First-principles data

Task: estimate the r2SCAN+rVV10 result for Fm-3m NbN(100) on F-43m InAs(100) (remark: this method failed a lab check: work of separation).
Answer: work per unit area to separate the interface into two free surfaces 1.12 J m⁻²

Task: estimate the HSE06 result for Pb2O3 (P21/c, no. 14).
Answer: calculated E_gap 2.0 eV

Task: estimate the r2SCAN result for Tm2NbCo2 (Immm, no. 71) (remark: 4f moments left out).
Answer: largest atomic magnetic moment 0.74 Bohr magnetons, magnetic polarization J 0.00 T, absolute spin polarisation at the Fermi level 0.00 % and energetic preference for ferromagnetism over the lowest-lying alternative ordering -8 meV per magnetic atom

Task: estimate the r2SCAN+rVV10 result for Fd-3m C(111) on P-3m1 Sm2O2S(0001), fit 2.
Answer: shortest distance across the interface 1.44 Å

Q: What does r2SCAN+rVV10 with HSE06 band edges give for F-43m CdSe(110) on P-43n Ag3PO4(110)?
A: The barrier height for holes going from CdSe to Ag3PO4 is 0.521 eV and the barrier height for electrons going from Ag3PO4 to CdSe is 0.142 eV.

Q: What does r2SCAN give for Mg2AsN3 (Cmc21)?
A: The mean atomic volume is 12 Å3/atom.

Task: estimate the HSE06 with r2SCAN's spin-orbit shift result for 1L-LaOBr/1L-PdSe2.
Answer: calculated E_g(PdSe2) 2.25 eV and calculated E_g(LaOBr) 5.54 eV

Q: What does r2SCAN+rVV10 give for MgF2(100) with a TiC(100) overlayer?
A: The shortest distance across the interface is 2.10 Å and the interface dipole is -0.899 eV.

Task: estimate the r2SCAN result for As in Cu at 400 K.
Answer: segregation free energy at grain boundaries (ΔF_seg) -0.662 eV, strongest segregation energy -0.862 eV and excess volume per solute atom 5.12 Å3

Task: estimate the r2SCAN+rVV10 result for CuGaS2(101) with a Se(10-10) overlayer.
Answer: work per unit area to separate the interface into two free surfaces 0.425 J m⁻², shortest distance across the interface 2.36 Å and interface dipole -0.391 eV

Task: estimate the r2SCAN+rVV10 result for Ag3PSe4(010) with an AlP(111)B overlayer, coincidence cell 2.
Answer: work per unit area to separate the interface into two free surfaces 1.39 J m⁻², shortest distance across the interface 2.29 Å and interface dipole 0.885 eV

Task: estimate the r2SCAN+rVV10 result for Cu(100) with a PdGe(101) overlayer, coincidence cell 3.
Answer: work per unit area to separate the interface into two free surfaces 2.73 J m⁻², shortest distance across the interface 2.24 Å and work function of PdGe minus that of Cu 0.269 eV

Task: estimate the r2SCAN+rVV10 result for La2Si2O7(001) with a BeAl2O4(100) overlayer.
Answer: work per unit area to separate the interface into two free surfaces 2.00 J m⁻², shortest distance across the interface 1.78 Å and interface dipole 0.513 eV

Q: What does r2SCAN+rVV10 with HSE06 band edges give for a NbIr3(110)/LaScO3(100) Schottky contact (remark: this method failed a lab check: a barrier's change between two metals on one substrate)?
A: The n-SBH is 2.24 eV and the p-SBH is 3.60 eV.

Task: estimate the r2SCAN result for Na2Cd3Cl8 (R-3m, no. 166).
Answer: electronic dielectric permittivity ε_el (r2SCAN meta-GGA) 2.83

Q: What does r2SCAN+rVV10 give for CaMg2Sb2(0001) with a Hf3AlN(001) overlayer?
A: The shortest distance across the interface is 2.65 Å and the interface dipole is 0.813 eV.

Task: estimate the a dielectric-dependent hybrid+SOC result for the Pb0.5Ca0.5HfO3–SrHf0.25Zr0.75O3 heterointerface grown on Ba0.5Sr0.5Hf0.25Sn0.75O3(001).
Answer: barrier height for holes going from Pb0.5Ca0.5HfO3 to SrHf0.25Zr0.75O3 1.37 eV, calculated E_g(Pb0.5Ca0.5HfO3) 4.42 eV and calculated E_g(SrHf0.25Zr0.75O3) 6.03 eV

Q: What does r2SCAN with HSE06 band edges give for the HfSiO4/Pb3Ru interface (remark: a learned potential made the glass; doubtful)?
A: The p-SBH is 4.55 eV.

Task: estimate the r2SCAN result for CuAl2-type FeSn2.
Answer: modulus of elasticity in shear 61 GPa and E 147 GPa

Q: What does r2SCAN give for UNiAs2 (P4/nmm, no. 129)?
A: The E_form is -0.8 eV atom⁻¹.

Task: estimate the G₀W₀@r2SCAN result for CaZnOS (P63mc, no. 186).
Answer: calculated difference between the direct and fundamental G0W0 band gaps without excitonic effects 0.00 eV

Task: estimate the r2SCAN+rVV10 result for ZrGeO4(001) with a SrTe(100) overlayer.
Answer: work per unit area to separate the interface into two free surfaces 0.772 J m⁻², shortest distance across the interface 2.67 Å and interface dipole -0.723 eV

Q: What does r2SCAN+rVV10 give for InP(110) with a Tm(0001) overlayer (remark: this method failed a lab check: work of separation)?
A: The work per unit area to separate the interface into two free surfaces is 2.48 J m⁻².

Task: estimate the r2SCAN+rVV10 with HSE06 band edges result for hexagonal GaN(10-10) deposited on AgCd2GaS4(110).
Answer: barrier height for holes going from GaN to AgCd2GaS4 -0.634 eV and barrier height for electrons going from AgCd2GaS4 to GaN 0.340 eV

Q: What does r2SCAN+rVV10 with HSE06 band edges give for antimonene on PtS2 (remark: this method failed a lab check: barrier for holes)?
A: The barrier height for holes going from PtS2 to antimonene is -1.84 eV.

Q: What does r2SCAN+rVV10 give for Rb2HgO2(001) with an InGaO3(0001) overlayer, coincidence cell 2?
A: The work per unit area to separate the interface into two free surfaces is 0.371 J m⁻², the shortest distance across the interface is 2.95 Å and the interface dipole is 1.23 eV.

Q: What does r2SCAN+rVV10 give for Th3N4(0001) with an Ag(111) overlayer?
A: The shortest distance across the interface is 2.49 Å and the interface dipole is 1.12 eV.

Q: What does r2SCAN+rVV10 give for Si(111) with a BeS(110) overlayer?
A: The shortest distance across the interface is 2.22 Å.

Task: estimate the r2SCAN+rVV10 result for I4/mmm Na4OI2(001) on P63/mmc MoS2(0001).
Answer: work per unit area to separate the interface into two free surfaces 0.222 J m⁻², shortest distance across the interface 3.57 Å and interface dipole -0.196 eV

Q: What does r2SCAN+rVV10 give for Co(0001) deposited on SrO-ended cubic perovskite-type SrTiO3(001)?
A: The equilibrium interface separation d_eq is 2.46 Å.

Task: estimate the HSE06 with r2SCAN's spin-orbit shift result for 1L-MgI2/1L-MgAl2S4.
Answer: calculated E_g(MgAl2S4) 3.02 eV and calculated E_g(MgI2) 4.25 eV

Q: What does r2SCAN+rVV10 with HSE06 band edges give for P4/nmm PrSF(001) on Fd-3m Ge(100) (remark: 4f levels left out)?
A: The barrier height for holes going from PrSF to Ge is -2.46 eV and the barrier height for electrons going from Ge to PrSF is -1.06 eV.